DFT results

According to HISS, interstitial oxygen near the interface between amorphous Al2O3 and the underlying amorphous InGaZn4O7 (d = 2.5 Å from interface 2 into a-InGaZn4O7, bonding: 3 In (q = 0), 3 In (q = -2)) (remark: one site in one model; includes a wider rearrangement of the stack; the defect moves or rebonds away from this site; not converged with the cell's size; the same calculation in HSE06 missed its lab check) has an effective correlation energy U (charge -1) of -1.00 eV.